Simulation summary

Ti4Si3Ge [P2/m], neutral Ti vacancy (site 2 of 2), 32-atom cell, from the pure elements by PW91 (remark: doubtful: it includes the strain energy of another functional's geometry) -> formation energy E_f 1.46 eV
caesium aluminate [#227] by PBEsol -> computed widest DOS gap near the Fermi level EF 4.131 eV, computed E_LUMO − E_HOMO 4.131 eV
Y2Sc3N5 (yttrium scandium nitride) [#12], (100) face, 4.8 Å thick by PBE -> computed band gap 0.00 eV
fluorite-type AuIn2(110) slab, 9.2 Å thick by PBE -> work function 4.10 eV
ordered Zr0.5Ti0.5AlSb [#22], arsenic substituting for antimony, 12.5% As substitution by r2SCAN -> average DOS within approximately ±0.4 eV of the Fermi level 0.420 states/eV per atom
Ca2Au2Pb intermetallic [#127], bismuth substituting for lead, sublattice concentration 1/6 by PBEsol -> ΔE_sub -0.38 eV
Si4GeC3 [P-43m] by PET-MAD-S 1.6 (machine-learned potential) -> ΔEf 0.16 eV per atom
alpha-quartz SiO2 [P3221], (0001) surface, 5.5 Å film by PBE -> electron affinity χ 4.86 eV; vs experiment: SiO2 (amorphous): electron affinity 0.9 eV (300 K, approximate)